[PET-OMat-S (machine-learned potential)] Br1 K2 N3 [No. 127]: bulk modulus B_0 = 17 GPa